Crystal; Space group; Theory; Volume [Å3/atom]
Cu2SiTe3; Cmc2_1, No. 36; HSE06; 26.3